1. gas-phase reaction Ti(OMe)4(OH2) → Ti(OMe)4 + H2O: r2SCAN-D4//PBE0-D3(BJ) (remark: not checked against measurements) bond dissociation enthalpy at 298 K 37.6 kJ/mol
2. gas-phase reaction ZrCl3(SMe) → ZrCl3 + SMe: CCSD(T)//PBE0-D3(BJ) (remark: not checked against measurements) bond dissociation enthalpy at 298 K 345.8 kJ/mol
3. gas-phase reaction InCl2(OMe) → InCl2 + OMe: CCSD(T)//PBE0-D3(BJ) (remark: not checked against measurements) bond dissociation enthalpy at 298 K 287.3 kJ/mol
4. gas-phase reaction Ag(hfac)(thf) → Ag(hfac) + THF, hfac: hexafluoroacetylacetonato, thf: tetrahydrofuran: r2SCAN-D4//PBE0-D3(BJ) (remark: not checked against measurements) bond dissociation enthalpy at 298 K 87.1 kJ/mol
5. the gas-phase reaction MoO2Cl2(NCMe) → MoO2Cl2 + MeCN, NCMe: acetonitrile: PBE0-D3(BJ) (remark: this method missed its lab check) bond dissociation enthalpy at 298 K 32.4 kJ/mol, reaction entropy at 298 K and 1 bar 135 J/(mol K)
6. gas-phase reaction AgCl → Ag + Cl: r2SCAN-D4//PBE0-D3(BJ) bond dissociation enthalpy at 298 K 313.1 kJ/mol
7. gas-phase reaction SeMe(OH) → SeMe + OH: ωB97M-V//PBE0-D3(BJ) (remark: not checked against measurements) bond dissociation enthalpy at 298 K 263.2 kJ/mol, Gibbs energy of reaction at 298 K and 1 bar 223 kJ/mol, Gibbs energy of reaction at 500 K and 1 bar 195 kJ/mol, Gibbs energy of reaction at 700 K and 1 bar 168 kJ/mol
8. the gas-phase reaction Al(NMe2)2(OH) → Al(NMe2)(OH) + NMe2: CCSD(T)//PBE0-D3(BJ) (remark: not checked against measurements) bond dissociation enthalpy at 298 K 381.9 kJ/mol
9. gas-phase reaction SnH3(vinyl) → SnH3 + vinyl: ωB97M-V//PBE0-D3(BJ) (remark: not checked against measurements) bond dissociation enthalpy at 298 K 315.1 kJ/mol, Gibbs energy of reaction at 298 K and 1 bar 267 kJ/mol, Gibbs energy of reaction at 500 K and 1 bar 234 kJ/mol, Gibbs energy of reaction at 700 K and 1 bar 202 kJ/mol
10. gas-phase reaction ZrCl4(NH3) → ZrCl4 + NH3: r2SCAN-D4//PBE0-D3(BJ) (remark: not checked against measurements) bond dissociation enthalpy at 298 K 89.6 kJ/mol
11. gas-phase reaction IrCl3 → IrCl2 + Cl: r2SCAN-D4//PBE0-D3(BJ) (remark: not checked against measurements; spin-orbit coupling is treated only roughly) bond dissociation enthalpy at 298 K 264.8 kJ/mol
12. gas-phase reaction Ti(NMe2)(OH)3 → Ti(NMe2)(OH)2 + OH: PBE0-D3(BJ) (remark: not checked against measurements) bond dissociation enthalpy at 298 K 432.6 kJ/mol, reaction entropy at 298 K and 1 bar 147 J/(mol K)
13. gas-phase reaction VOI3 → VOI2 + I: ωB97M-V//PBE0-D3(BJ) (remark: unsure, as CCSD(T) disagrees) bond dissociation enthalpy at 298 K 146.4 kJ/mol, Gibbs energy of reaction at 298 K and 1 bar 102 kJ/mol, Gibbs energy of reaction at 500 K and 1 bar 71 kJ/mol, Gibbs energy of reaction at 700 K and 1 bar 41 kJ/mol
14. gas-phase reaction Ru(thd)2(CO)2 → Ru(thd)2(CO) + CO, thd: 2,2,6,6-tetramethyl-3,5-heptanedionato: ωB97M-V//PBE0-D3(BJ) (remark: this method missed its lab check) bond dissociation enthalpy at 298 K 164.4 kJ/mol, Gibbs energy of reaction at 298 K and 1 bar 118 kJ/mol, Gibbs energy of reaction at 500 K and 1 bar 86 kJ/mol, Gibbs energy of reaction at 700 K and 1 bar 54 kJ/mol
15. gas-phase reaction BEt → B + Et: CCSD(T)//PBE0-D3(BJ) (remark: not checked against measurements) bond dissociation enthalpy at 298 K 357.8 kJ/mol
16. the gas-phase reaction Hf(SiMe3)Cl3 → HfCl3 + SiMe3: PBE0-D3(BJ) (remark: not checked against measurements) bond dissociation enthalpy at 298 K 249.9 kJ/mol, reaction entropy at 298 K and 1 bar 174 J/(mol K)
17. the gas-phase reaction GeF3 → GeF2 + F: ωB97M(2)//PBE0-D3(BJ) bond dissociation enthalpy at 298 K 274.8 kJ/mol
18. the gas-phase reaction Zr(NMe2)3(hmds) → Zr(NMe2)3 + hmds, hmds: bis(trimethylsilyl)amido: r2SCAN-D4//PBE0-D3(BJ) (remark: not checked against measurements) bond dissociation enthalpy at 298 K 428.5 kJ/mol
19. gas-phase reaction GeHBr3 → GeHBr2 + Br: r2SCAN-D4//PBE0-D3(BJ) bond dissociation enthalpy at 298 K 310.6 kJ/mol
20. gas-phase reaction Zr(NH2)(OMe)3 → Zr(OMe)3 + NH2: ωB97M-V//PBE0-D3(BJ) (remark: not checked against measurements) bond dissociation enthalpy at 298 K 407.6 kJ/mol, Gibbs energy of reaction at 298 K and 1 bar 360 kJ/mol, Gibbs energy of reaction at 500 K and 1 bar 327 kJ/mol, Gibbs energy of reaction at 700 K and 1 bar 294 kJ/mol
21. gas-phase reaction SiF4(AsH3) → SiF4 + AsH3: r2SCAN-D4//PBE0-D3(BJ) (remark: not checked against measurements; a ligand is only loosely held) bond dissociation enthalpy at 298 K 2.5 kJ/mol
22. gas-phase reaction IrCp(CO)(NMe3) → IrCp(NMe3) + CO: PBE0-D3(BJ) (remark: not checked against measurements; a species has a lower, rearranged form) bond dissociation enthalpy at 298 K 292.9 kJ/mol, reaction entropy at 298 K and 1 bar 175 J/(mol K)
23. gas-phase reaction HfCp2(NEtMe)2 → HfCp2(NEtMe) + NEtMe: PBE0-D3(BJ) (remark: not checked against measurements) bond dissociation enthalpy at 298 K 296.2 kJ/mol, reaction entropy at 298 K and 1 bar 226 J/(mol K)
24. gas-phase reaction LuMe3 → LuMe2 + Me: PBE0-D3(BJ) (remark: not checked against measurements) bond dissociation enthalpy at 298 K 264.6 kJ/mol, reaction entropy at 298 K and 1 bar 141 J/(mol K)